Calculated properties

SiSn (space group Cm), +1% biaxial strain in the (100) plane | DFT (PBEsol) | longest distance from Si to its first shell of neighbours 2.716 Å | strain normal to the (100) plane -0.478 %
SnSi<sub>3</sub>C<sub>2</sub>Ge<sub>2</sub> (space group Cmm2), at 5 GPa | r2SCAN meta-GGA | longest distance from Si to its first shell of neighbours 1.900 Å | change in volume -4.072 %
HfV2TiSi8 (space group Cm), +0.5% biaxial strain in the (001) plane | r2SCAN meta-GGA | longest distance from Si to its first shell of neighbours 3.237 Å | strain normal to the (001) plane -0.309 %
Si2CGe (space group Cm), +1% uniaxial strain along [100] | DFT (PBE) | longest distance from Si to its first shell of neighbours 2.466 Å | mean transverse strain -0.231 %